Compound & Space group & System & Theory & Remark & Result \\
\hline
scission of surface-bound Ru(PF3)3 into surface-bound Ru(PF3)2 and PF3 on Ru(0001) & - & - & r2SCAN+rVV10//rev-vdW-DF2 & this method puts whole depositions too far uphill & reaction energy with each species adsorbed separately -0.29 eV \\
single gas-phase pair of neutral Cl and Re atoms & - & zero of energy at infinitely separated atoms, lowest electronic state obtained & scalar-relativistic CCSD(T) & not checked against measurements; lacks spin-orbit coupling, which matters here & interaction potential at an internuclear distance of 1.6 Å 6.111 eV; interaction potential at an internuclear distance of 1.8 Å -0.136 eV \\
alpha-quartz silicon(IV) oxide & - & Mg–P defect pair (MgSi–PSi), charge 0, spin 1/2, about C1 symmetry, nucleus: O with 1 Si at 1.56 Å and 1 Mg at 1.83 Å, 3.05 Å from the atom with the most spin & PBEsol on HSE06 geometries & HSE06, which gave the structure, may spread the hole too far & isotropic hyperfine interaction with the oxygen-17 nucleus -2.60 MHz; axial component of the ¹⁷O hyperfine tensor, (A∥ − A_iso)/2 -16.9 MHz; oxygen-17 quadrupole coupling constant (QCC) -1.63 MHz; net unpaired spin inside the atomic Voronoi polyhedron 0.116 electrons \\
bare Cu(111) surface & - & reaction [C2H2O2]H* + RuO4 → [C2H2O2]ORuO2(OH)* at a full inhibitor layer of acetic acid (bound by AcOH → C2H3O2* + ½ H2; 6.7 per nm²), surface cell area 1.48 nm² & r2SCAN+rVV10 & not checked against measurements; from a constrained structure, not a true saddle; the adsorbed precursor is ionized, so this holds only at about one per cell & reaction barrier from the adsorbed state 0.19 eV \\
tetragonal NbAl3 (niobium trialuminide) & I4/mmm & (101) surface plane, outer planes as cut: Nb/Al/Al/Al at depths of 0.0/0.9/1.8/2.6 Å, axes: 3.8 × 3.8 × 8.6 Å & optB88-vdW//rev-vdW-DF2 & not checked against measurements & WF 3.54 eV \\
monoclinic Ni13In9 & C2/m & r2SCAN-relaxed structure, b < c < a & r2SCAN + Boltzmann transport with a constant mean free path & not checked against measurements & orbital MR (B ⊥ I, Bλ = 100 T nm, three-axis average) 4.1 %; orbital MR (B ⊥ I, Bλ = 1000 T nm, three-axis average) 79 %; longitudinal orbital magnetoresistance Δρ/ρ at Bℓ = 100 T nm, averaged over three axes 2.2 %; longitudinal orbital magnetoresistance Δρ/ρ at Bℓ = 1000 T nm, averaged over three axes 32 % \\
the gas-phase reaction SnMe3(SiMe3) → SnMe3 + SiMe3 & - & - & CCSD(T)//PBE0-D3(BJ) & - & bond-breaking enthalpy at 298 K 287.3 kJ mol⁻¹ \\
gas-phase electron-impact dissociative ionization e + InHF → InH⁺ + F + 2e & - & - & CCSD(T)//ωB97X-D3(BJ) & not checked against measurements & minimum energy thermochemically required for the reaction at 0 K 11.59 eV \\
In-substituted SrTiO3 perovskite (2 In replacing Ti, 1 O vacancy, 4-f.u. cell) & - & single-domain Cm phase, lowest-energy configuration sampled, clamped at its stress-free lattice, 0 K, pseudocubic axes ordered a ≤ b ≤ c & LDA & the same calculation in r2SCAN+rVV10 missed its lab check; a very soft mode makes the permittivity uncertain along one axis; omits the quantum motion that keeps real SrTiO3 non-polar & orientationally averaged static dielectric constant 24.3; static κ along the a axis 30.3; εb(0) 17.6; static dielectric tensor component εcc 25.0 \\
decomposition of surface-bound CH2CH(CH)O to surface-bound CH2CH(C)O and hydrogen adatom on Rh(211) & - & - & harmonic transition-state theory on RPBE//rev-vdW-DF2 & - & log10 k_fwd (s⁻¹) at 200 °C 9.7; log10 k_fwd (s⁻¹) at 300 °C 10.4; log10 k_fwd (s⁻¹) at 400 °C 10.9; base-10 logarithm of the per-site reverse rate constant in s⁻¹ at 300 °C and unit coverages 3.5 \\
amorphous In2O3 & - & hydroxyl's O at interstitial H (charge +1) & r2SCAN with half a core hole & such values missed their lab check; a learned potential made the glass; some sites aren't minima in HSE06; some sites include a lasting rearrangement of the glass & average shift in the center of gravity of the O K-edge absorption spectrum relative to the same atom without the defect (16 sites) 1.57 eV; minimum signed shift among 16 sites of the O K-edge NEXAFS centroid from that of the same atom in the defect-free cell 1.15 eV; highest value over 16 sites of the oxygen K-edge X-ray absorption centroid shift, referenced to the same atom without the defect 2.20 eV; O K-edge NEXAFS centroid shift scatter (1σ, N = 16 sites) 0.29 eV; shift of the centroid of the O K-edge absorption (relative to the same atom without the defect, mean over the 4 sites where it's bonded to 2 In) 1.66 eV; shift of the centroid of the O K-edge absorption (relative to the same atom without the defect, mean over the 11 sites where it's bonded to 3 In) 1.54 eV \\
diamond cubic elemental silicon & Fd-3m & substitutional N (NSi), N↑ − N↓ equivalent to 0 μB at q = +1 and 1 μB at q = 0 & HSE06 & such values missed their lab check & Franck–Condon shift dFC in charge state +1, from the geometry of charge state 0 0.46 eV; SHR in charge state +1, from the geometry of charge state 0 13; effective phonon energy at charge +1, +1/0 configuration coordinate 37 meV; Franck–Condon shift dFC in charge state 0, from the geometry of charge state +1 0.28 eV; SHR in charge state 0, from the geometry of charge state +1 14; effective phonon energy at charge 0, +1/0 configuration coordinate 21 meV \\
(100)-(2×1) Si0.5Ge0.5 with a single H on each dimer atom, having adsorbed 3.3 HCl per nm² & - & removal of one surface atom as SiCl4(g), 1.23 nm² supercell & rev-vdW-DF2//r2SCAN+rVV10 & not checked against measurements; a rebuilt layer, which a real surface needn't reach; an upper bound; one random arrangement of the alloy & lowest removal energy found among the sites, with any ligands supplied by the surface 0.51 eV \\
Si(110), with one H on each top Si atom versus amorphous HfO2 with 6.7 OH per nm² & - & initial uptake of MoO2Cl2 with no inhibitor, under 10 Pa of precursor & transition-state theory on HSE06-D3(BJ)//r2SCAN+rVV10 (no better than guessing on published processes) & r2SCAN+rVV10 missed its lab check on sticking probabilities; first steps on ideal surfaces, not a film's selectivity; one patch of a glass that a learned potential made; this approach missed its lab check on selectivity; uptake on H-terminated Si(110) is rough & log10 of the uptake rate on H-terminated Si(110) over that on HfO2 (250 °C) -7.5; log10 of the uptake rate on H-terminated Si(110) over that on HfO2 (400 °C) -6.8; log10 of the uptake rate on H-terminated Si(110) over that on HfO2 (550 °C) -6.3 \\
substitutional Ru at the Ni site 1.6 Å below the Ni/Si-terminated NiSi(010) surface & - & crystal axes b, a, c in order of increasing length & BEEF-vdW on rescaled rev-vdW-DF2 geometries & the same calculation in rev-vdW-DF2 missed its lab check on pure metals & ΔE for host + Ru(s) → host with Ru replacing one Ni + Ni(s, ferromagnetic) 0.00 eV; E_segr from a like site at 5.0 Å depth to this site (negative if exothermic) -0.03 eV \\
gas-phase dissociation Ti(MeCp)Cl3⁺ → TiCl3 + MeCp⁺ & - & - & ωB97M-V//ωB97X-D3(BJ) & not checked against measurements; a ground state's spin is unsure & fragmentation energy at 0 K 2.00 eV \\
N(CH3)2* + CH3OH* → HN(CH3)2* + CH3O* on Mo(111) & - & - & harmonic transition-state theory on RPBE//rev-vdW-DF2 & - & 200 °C forward rate constant per site at unit coverages, log10(k/s⁻¹) 11.6; 300 °C forward rate constant per site at unit coverages, log10(k/s⁻¹) 11.8; 400 °C forward rate constant per site at unit coverages, log10(k/s⁻¹) 11.9; base-10 logarithm of the per-site reverse rate constant in s⁻¹ at 300 °C and unit coverages 6.3 \\
single gas-phase pair of neutral Xe and La atoms & - & zero of energy at infinitely separated atoms, lowest electronic state obtained & scalar-relativistic Hartree-Fock & not checked against measurements & interaction potential at an internuclear distance of 3.75 Å 0.171 eV \\
the reaction C2H5* → CH3CH* + H* on Al/Rh-terminated RhAl(110) & - & - & harmonic transition-state theory on r2SCAN+rVV10//rev-vdW-DF2 & the same calculation in rev-vdW-DF2 missed its lab check on barriers & log10 k_fwd (s⁻¹) at 200 °C 8.4; log10 k_fwd (s⁻¹) at 300 °C 9.1; log10 k_fwd (s⁻¹) at 400 °C 9.6; base-10 logarithm of the per-site reverse rate constant in s⁻¹ at 300 °C and unit coverages 8.7 \\
hexagonal NbSi2 (niobium disilicide) & P6_222 & off-center substitutional O at the Si site & r2SCAN & not checked against measurements & formation energy relative to the most stable O site in the extreme Nb-rich limit, where a native defect has zero formation energy 0.00 eV; formation energy relative to the most stable O site in the extreme Si-rich limit, where a native defect has zero formation energy 3.24 eV; formation energy relative to the most stable O site, at the midpoint of the chemical potential range 0.72 eV \\
SrTiO3 perovskite & - & (111) film clamped to the lattice of SrNbO3, space group Cc, pseudocubic axes a ≤ b ≤ c & LDA & not checked against measurements & a 3.913 Å; lattice parameter b 3.914 Å; lattice parameter c 3.914 Å; Vf.u. 59.84 Å3; average cation–anion–cation bond angle between linked octahedra 169.6 degrees; maximum deviation from 90° of the angles between lattice vectors 1.9 degrees \\
Y2Al & Pnma & r2SCAN structure, axes b < a < c & r2SCAN + spin-orbit coupling & - & ballistic conductance per unit area across the (111) plane 0.288 ×10¹⁵ S/m² \\
free-standing (011) slab of polar orthorhombic (Pca21) Hf0.5Zr0.5O2 with 8 cation layers & - & polar axis c, Hf and Zr in alternate planes, with 1 × (O replaced by NH) on each face per 37 Å² cell, faces named by its polarization as cut & r2SCAN+rVV10 & not checked against measurements; the film left that phase as it relaxed, and what it became depends on the search & mean bond length in cation plane 1 from the P+ surface 2.120 Å; mean bond length in cation plane 2 from the P+ surface 2.141 Å; mean bond length in cation plane 3 from the P+ surface 2.117 Å; mean bond length in cation plane 4 from the P+ surface 2.123 Å; mean bond length in cation plane 5 from the P+ surface 2.124 Å; mean bond length in cation plane 6 from the P+ surface 2.117 Å \\
TaCl5 adsorbate on a fluorinated m-HfO2(-111) slab, 18.3 F atoms/nm² & - & undissociated, 0.76 molecules/nm² & RPBE-D3//r2SCAN+rVV10 & not checked against measurements; partly dissociated, with a bond stretched by over 18%; the surface is metastable, as it has a lower form; a bond of the surface opens & adsorbate binding energy Eb (more negative = stronger binding) -1.05 eV \\